Calculated properties

compound	space group	method	bulk modulus [GPa]
cubic Zr₆CuIn	Pm-3	PET-MAD-S 1.6 (machine-learned potential)	99
orthorhombic Ga₃AlN₂P₂	Amm2	GGA-PBEsol	120